Calculated properties

Within HSE06 on r²SCAN geometries, a Zn atom (bonded to 4 O at 1.91 to 2.02 Å) (the lower in coupling of 2 such) in amorphous InGaZnO4 of low density (5.24 g/cm³) (defect-free, quenched sample 7) (remark: such values missed their lab check; a learned potential made the glass) is found to have a ⁶⁷Zn NMR quadrupolar coupling parameter C_Q of -20.1 MHz.